First-principles data

Crystal & Space group & System & Functional & Remark & Thermopower S with 1e+18 carriers/cm³ at 300 K [μV K⁻¹] & Thermopower S with 1e+19 carriers/cm³ at 300 K [μV K⁻¹] & Thermopower S with 1e+20 carriers/cm³ at 300 K [μV K⁻¹] & Thermopower S with 1e+21 carriers/cm³ at 300 K [μV K⁻¹] \\
\hline
monoclinic SnHgAg2Te2S2 & C2, #5 & holes & r²SCAN + spin-orbit coupling & The undoped crystal's own electrons and holes change the coefficient by 10 μV/K or more up to 10¹⁸ per cm³ at 300 K, up to 10¹⁹ at 600 K and up to 10²⁰ at 900 K, and the second set's often at heavier doping and lower temperature too. Those values, of which some even have their sign reversed, hang on the gap, and on giving electrons and holes the same relaxation time. r2SCAN usually makes a gap too narrow. HSE06 gives these bands a gap of 0.58 eV & 373 & 255 & 148 & 70 \\